Computed values

formula  symmetry  functional  ρ [g/cm3]  E_compound − E_competing phases [meV/atom]  atomisation energy per atom [eV/atom]  DOS at E_F [per eV per atom]
Ta48Ge15Sb  P1, no. 1  r2SCAN meta-GGA  14.76  62  7.17  0.54
Sc3Zr2ZnSb3  P6_3/mcm, no. 193  r2SCAN+rVV10  6.60  31  4.71  0.74